When C substituting for N (site 4 of 4) in Ti5Ta3N4 [P4mm] (1 in 16) is calculated with GGA-PBEsol (remark: doubtful: the cells may differ in a second way, such as a distortion that only some of them made, so their differences needn't come from the stated change), the ΔE_sub is 0.58 eV.
When copper-site silver in Ca2 Cu1 Ga4 Pt3 [P-4m2] (substituted fraction x = 1/4) is calculated with r2SCAN+D3(BJ)-ATM, the ΔE_sub is 0.06 eV.
When nickel-site hafnium (site 1 of 2) in Ni4 O8 Sr1 [R-3m] (substituted fraction x = 1/8) is calculated with GGA-PBEsol, the ΔE_sub is -7.33 eV.
We ran HSE06 on Pb substituting for Sb in InSbO3 [R3m] (1 in 7) and found that its ΔE_sub is 2.41 eV.
We ran GGA-PBEsol on copper-site palladium in Cu1 Sn1 Ti2 [P4/mmm] (substituted fraction x = 1/8) and found that its ΔE_sub is -0.89 eV.
We ran r²SCAN on Zr substituting for Hf (site 3 of 3) in Hf5Ti2C7 [P-1] (1 in 10) and found that its ΔE_sub is 0.19 eV.
We ran r²SCAN on titanium-site zirconium in Ti1 W2 [Fd-3m] (substituted fraction x = 1/8) and found that its ΔE_sub is -0.48 eV.
When iridium-site silver (8-fold site) in Al2 Fe1 Ir2 Pd1 Ti2 [P-4m2] (substituted fraction x = 1/8) is calculated with SevenNet-0 (machine-learned potential), the ΔE_sub is 2.59 eV.
When selenium-site sulfur in In3 Se4 [P-43m] (substituted fraction x = 1/16) is calculated with MACE-MPA-0 (machine-learned potential), the ΔE_sub is 0.10 eV.
When arsenic-site antimony in As2 Ca1 Rb2 Sr1 [P-4m2] (substituted fraction x = 1/8) is calculated with GGA-PBEsol, the ΔE_sub is 0.11 eV.
We ran SevenNet-l3i5 (machine-learned potential) on In substituting for Cu (site 1 of 2) in SrCu3O4 [Cmmm] (1 in 12) and found that its ΔE_sub is -0.75 eV.
When gallium-site mercury (next to 5 Ga, 1 Sn and 6 Ti) in Ga5 Sn1 Ti4 [P4/m] (substituted fraction x = 1/15) is calculated with SOGGA11 (remark: doubtful: it includes the strain energy of another functional's geometry), the ΔE_sub is 0.54 eV.